Calculated properties

Compound; Symmetry; System; Method; Remark; Result
cubic Ru-Co-Al compound RuCoAl; F-43m; -; rMS-RPBEl; -; "DOS near EF (about ±0.4 eV) 0.703 states/eV per atom; DOS spin polarization near EF -13.65 %; largest local magnetic moment (spin contribution) 1.793 Bohr magnetons"
BeZnTe2; Pmc21; neutral Te vacancy (site 1 of 2), 32-atom cell; DFT-HSE06; -; "calculated width of the largest electronic gap close to EF 2.301 eV; calculated HOMO-LUMO gap 2.301 eV"
tetragonal ordered ZnSn0.5Ge0.5As2(100) slab; I-4; thickness t = 14.4 Å; DFT-r2SCAN; -; surface energy 0.90 J m⁻²
tetragonal Pd-Cu-In compound Pd2CuIn; P4/mmm; -; DFT-r2SCAN; -; "lattice parameter a 4.059 angstrom; unit cell dimension c 3.702 angstrom"
cubic Ti-Pd-Zn-Al compound TiPdZnAl(110) slab; F-43m; thickness t = 6.5 Å; optB86b-vdW; -; DOS near EF (about ±0.2 eV) 0.728 states/eV per atom
tetragonal Mn-Fe-Pt-Ni compound MnFe2Pt2Ni5; P4mm; -; PBEsol+DMFT; -; "largest screened d-shell local moment in the paramagnetic phase 3.318 Bohr magnetons; max. d-shell μ_inst 3.520 Bohr magnetons"
BaBiSbB2O7; R3; -; AM05; doubtful: it includes the strain energy of another functional's geometry; E_mix (ref. BaSb2B2O7 and BaBi2B2O7, both R32) 0.452 meV/atom
hexagonal Cr-Co compound CrCo7; P-6m2; neutral vacant Co site (VCo) (site 3 of 3), 24-atom supercell, Co-rich conditions; PET-OMat-S (machine-learned potential); -; defect formation enthalpy ΔHf 1.87 eV
rhombohedral Ru-Ni compound Ru5Ni2; R-3m; -; DFT-PBEsol; -; B0 298 GPa
orthorhombic platinum disulphide (PtS2); Pbca; 2D sheet, 2 ML; sX-LDA; -; valence band maximum below the vacuum level 6.23 eV
rhombohedral Ir-Ni compound IrNi; R-3m; -; DFT-HSE06; -; "DOS near EF (about ±0.2 eV) 0.826 states/eV per atom; mean magnitude of the group velocity on the Fermi surface 6.007 10⁵ m/s"
orthorhombic Ag-In-Sn compound Ag5In2Sn; Pmmm; -; DFT-PBEsol; -; DOS near EF (about ±0.4 eV) 0.332 states/eV per atom